Simulation summary

Task: estimate the PET-OMAD-S+D3(BJ) (machine-learned potential) result for Cd2HgZn3Se3Te3 [P31m, No. 157].
Answer: B0 52 GPa

Task: estimate the MACE-MPA-0 (machine-learned potential) result for Al5PAs4 [R3m, No. 160].
Answer: B0 87 GPa

Task: estimate the MACE-MPA-0 (machine-learned potential) result for TiTaSi2 [Immm, No. 71].
Answer: B0 165 GPa

Q: What does rVV10 give for ZrTiP2Cl2 [Pm, No. 6]?
A: The B0 is 33 GPa.

Q: What does SevenNet-0 (machine-learned potential) give for HgZn5Te6 [Cm, No. 8]?
A: The B0 is 41 GPa.

Q: What does GGA-PBE give for Si2SnGe [Pmm2, No. 25]?
A: The B0 is 63 GPa.

Task: estimate the GGA-PBE result for CdZnO2 [P3m1].
Answer: B0 103 GPa

Q: What does GFN1-xTB (tight binding) give for SnSi4C3Ge2 [P3m1, No. 156]?
A: The B0 is 114 GPa.

Task: estimate the SevenNet-l3i5 (machine-learned potential) result for Ga4AlP4Sb [Cm, No. 8].
Answer: B0 67 GPa

Q: What does GGA-PBEsol give for MgAl4 [P-1, No. 2]?
A: The B0 is 70 GPa.

Q: What does GGA-PBEsol give for C [Fd-3m]?
A: The B0 is 450 GPa.
As measured, C (Fd-3m) has a bulk modulus of 443 GPa (diamond, 298 K).

Task: estimate the MACE-MPA-0 (machine-learned potential) result for BaZrAl4Si3Ge [Pm].
Answer: B0 70 GPa

Task: estimate the PET-OMat-S (machine-learned potential) result for ZnCd4S4Te [I-4m2, No. 119].
Answer: B0 51 GPa

Task: estimate the SevenNet-0 (machine-learned potential) result for HfTi2NbO8 [C222].
Answer: B0 163 GPa

Task: estimate the GFN1-xTB (tight binding) result for In6AlGaP8 [Pm, No. 6].
Answer: B0 69 GPa

Task: estimate the EAM (force field) result for Ag3Pt [Pm-3m].
Answer: B0 141 GPa

Q: What does GGA-PBEsol give for Rb2PdAgF6 [I4/mmm, No. 139]?
A: The B0 is 53 GPa.

Q: What does SevenNet-l3i5 (machine-learned potential) give for MgCd2Zn3O6 [Cm, No. 8]?
A: The B0 is 113 GPa.

Q: What does PET-OMat-S (machine-learned potential) give for Si3Ge5 [P-43m, No. 215]?
A: The B0 is 69 GPa.

Q: What does PET-MAD-S 1.6 (machine-learned potential) give for Al2Ga2As3Sb [Pmm2]?
A: The B0 is 63 GPa.

Q: What does SevenNet-l3i5 (machine-learned potential) give for TiSiO4 [Cmmm]?
A: The B0 is 222 GPa.

Task: estimate the GGA-PBEsol result for Ca4TeSe3 [Pm-3m].
Answer: B0 48 GPa

Task: estimate the GGA-PBEsol result for WMoN2 [Pmc21, No. 26].
Answer: B0 380 GPa

Q: What does PET-OMAD-S (machine-learned potential) give for Al4AsSb3 [R3m, No. 160]?
A: The B0 is 54 GPa.